DFT results

Compound	Symmetry	Case	Functional	Remark	Result
Sc-doped polar orthorhombic Hf$_{0.5}$Zr$_{0.5}$O$_{2}$ (Pca2₁) with Sc on 12.5% of cation sites and charge-compensating vacancies on 3.12% of O sites	-	Hf$_{14}$Zr$_{14}$Sc$_{4}$O$_{62}$ SQS (one configuration), (111) film strained biaxially by 0%, collective polarization reversal, anions crossing the cation planes, Pbcm-mediated	r²SCAN+rVV10	this method missed its lab check; real films switch at far lower fields	intrinsic coercive field from the path's steepest slope (forward) 19.9 MV/cm; intrinsic coercive field from the path's steepest slope (backward) 18.0 MV/cm
Ni3Si	Pm-3m	Cu migration by the interstitial mechanism	optB86b-vdW on r²SCAN geometries	not checked against measurements	migration barrier (within the (100) plane) 0.38 eV; migration barrier (in all three dimensions) 1.23 eV; solution energy at the highest saddle (against bulk Cu) 4.05 eV; energy of the true interstitial above the lowest form, where it takes a host atom's site 0.26 eV; migration barrier as a true interstitial, never resting on a host atom's site 1.03 eV
Sb 5-atom cluster supported on TiN(111) with a complete O layer occupying the next layer of N sites	-	lowest-energy flat-lying configuration	r²SCAN+rVV10	an idealized termination; the flat form isn't level	shortest Sb-Sb distance within the cluster 2.69 Å; shortest distance to a surface O atom 2.07 Å; net Bader charge on the cluster 1.68 e; net Hirshfeld spin moment on the cluster 0.2 μB; adhesion energy against the free cluster frozen in this shape (positive if bound) 1.37 eV
surface reaction H$_{2}$O$_{2}$_ads → OOH_ads + H_ads on single-crystal Ni(111)	-	-	harmonic transition-state theory on rev-vdW-DF2	this method missed its lab check on barriers; only an estimate, as no saddle converged; a reactant or product has no intact minimum; further bonds break past the saddle	log10 of the forward rate constant in s⁻¹ (200 °C) 8.7; log10 of the forward rate constant in s⁻¹ (300 °C) 9.3; log10 of the forward rate constant in s⁻¹ (400 °C) 9.7; log10 of the reaction probability per collision from the gas (300 °C) -1.5